First-principles data

[DD-RSH-CAM] wurtzite GaN [P63mc], Na on Ga's site: shortest Na–N bond length, q = -2 = 2.16 angstrom, off-center distance of the Na dopant, charge state -2 = 0.01 angstrom
[r2SCAN] ordered In0.125Al0.875N [No. 8], Na_In defect, atomically ordered alloy (remark: this charge state isn't settled): shortest Na–N bond length, q = +4 = 2.31 angstrom, off-center distance of the Na dopant, charge state +4 = 1.36 angstrom, shortest Na–N bond length, q = -1 = 2.14 angstrom, off-center distance of the Na dopant, charge state -1 = 0.06 angstrom, shortest Na–N bond length, q = -2 = 2.15 angstrom, off-center distance of the Na dopant, charge state -2 = 0.01 angstrom